Computed values

one NH3 molecule on free-standing monolayer h-BN with a ten-atom hole (two fused rings) whose 8 rim atoms each carry one H (at the saddle point for crossing the sheet, with one of the relaxed defect's two inequivalent sides defined as upper) was studied in r²SCAN+rVV10 (remark: a lower path may be missing), where its longest N-H bond length in the molecule equals 1.018 Å, its aperture widening (avg. in-plane shift of nearest atoms away from guest) equals 0.06 angstrom, its maximum atomic displacement in the sheet equals 1.06 angstrom, its E_def(sheet) equals 0.14 eV and its net spin moment equals 0.00 μB.